DFT results

crystal & case & theory & remark & adsorption energy prior to reaction, negative for binding [eV] & reaction energy relative to the separated reactants [eV] & reaction energy for the lowest-energy site found, from separated reactants to product [eV] \\
\hline
α-cristobalite SiO2(101) surface with a single-silanol density of 4.9 nm⁻² & reaction O-SiHMe2* + O3 → O-SiMe2(OOOH)* (oxidant's insertion; following O-H* + SiH2Me2 → O-SiHMe2* + H2; the grafted Si is bonded to one O of the surface), in-plane supercell area 1.63 nm² & r2SCAN+rVV10 & not checked against measurements & -0.38 & -3.90 & -4.09 \\